crystal; case; method; remark; result
amorphous HfO2 with 6.7 OH per 100 Å² of surface; "reaction HfCl4 → HfCl3* + Cl* at a full inhibitor layer of 1,3-dimethylimidazol-2-ylidene (bound by IMe + H* → C5H9N2*; 0.8 per nm²), 1.19 nm² cell"; r²SCAN+rVV10; "not checked against measurements; in the adsorbed product the ligand only bridges to the surface; one patch of a glass that a learned potential made"; E(adsorbed products) − E(separated reactants) -3.04 eV
clean (110) surface of tungsten; "reaction CHO2* + H2O → HCOOH + OH* at a full inhibitor layer of HCOOH (bound by HCOOH → CHO2* + ½ H2; 7.4 per nm²), 1.48 nm² cell, gas at 10 Pa"; transition-state theory on rev-vdW-DF2//r²SCAN+rVV10; "r2SCAN+rVV10 missed its lab check on layers' densities and losses; the loss may only thin the layer"; "log10(r_net / s⁻¹) per site at 150 °C, competing reactions neglected -7.2; log10(r_net / s⁻¹) per site at 250 °C, competing reactions neglected -4.5; log10(r_net / s⁻¹) per site at 350 °C, competing reactions neglected -2.8; log10(r_net / s⁻¹) per site at 450 °C, competing reactions neglected -1.5"
amorphous Si3N4 surface with 4.3 NH2 nm⁻² and 4.3 NH nm⁻²; "reaction [C9H21NO3Si]H* + Hf(NMe2)4 → [C9H21NO3Si]Hf(NMe2)3* + HNMe2 (Hf(NMe2)4 = tetrakis(dimethylamido)hafnium) at a full inhibitor layer of (3-aminopropyl)triethoxysilane (bound by APTES → SiC9H22NO3* + H*; 1.7 per nm²), 1.16 nm² cell, gas at 10 Pa"; transition-state theory on HSE06-D3(BJ)//r²SCAN+rVV10; "not checked against measurements; an unconfirmed saddle; its edge-sharing tetrahedra may be unusually reactive; one patch of a glass that a learned potential made; the reference layer relaxed to a lower form; the separated products may be too high; the slab has a lower form; with estimated vibrations"; "log10(r_net / s⁻¹) per site at 150 °C, competing reactions neglected -6.7; log10(r_net / s⁻¹) per site at 250 °C, competing reactions neglected -7.0; log10(r_net / s⁻¹) per site at 350 °C, competing reactions neglected -7.1"
O-covered TiN(111) (1 ML O in the sites the next N layer would occupy), 1/3 of the O carrying H; reaction O-H* + CoCp(CO)2 → O-Co(CO)2* + CpH (CoCp(CO)2 = dicarbonyl(cyclopentadienyl)cobalt), 0.93 nm² cell, gas at 10 Pa; transition-state theory on r²SCAN+rVV10; "this method missed its lab check on sticking probabilities; a structure isn't fully relaxed; an approximate top, which may be no true saddle; its electronic state is in doubt; the path was followed in a higher electronic state"; "Arrhenius activation energy of the surface reaction starting from the adsorbed state at 250 °C 1.02 eV; lg(A/s⁻¹) for the forward reaction of the adsorbed reactant, T = 250 °C 14.2; log10(k/s⁻¹) from the adsorbed state at 250 °C 4.3; common logarithm of the rate coefficient for the reverse process (per second) at 250 °C 10.3; log10 of the reactive uptake coefficient at 250 °C -5.2"